Calculated properties

OH-terminated α-cristobalite SiO2(101) bearing 4.9 single Si–OH groups per square nanometer, O atom (in C4H10AlO3; bonded to O and C; accepting an H bond from O) of the adsorbed product of the step O-AlEt2* + O3 → O-AlEt(CH2CH2-OOOH)* (earlier: AlEt3 monomer binds at O-H and loses Et as C2H6), adsorption density 0.61 nm⁻²; r2SCAN+rVV10 (remark: the product may have lower forms); internuclear distance of the oxygen-oxygen bond: 1.44 Å; d(O–C): 1.45 Å; H···acceptor distance of the hydrogen bond accepted from O: 1.93 Å; z − z(top heavy atom of the adsorbate-free surface): 2.0 Å